Simulation summary

At the r²SCAN level, an additional C atom in a-TaC (single cell, most stable site, neighbours Ta 2.12, 2.16, 2.27, 2.29, 2.34 Å) (remark: a learned potential made the glass) shows a lowest of the three local vibrational mode (LVM) frequencies of C in the frozen host of 409 1/cm, an intermediate of the three vibrational eigenfrequencies of the C atom in a static host of 465 1/cm and a frequency of the highest of three localized C vibrations with the host held fixed of 689 1/cm.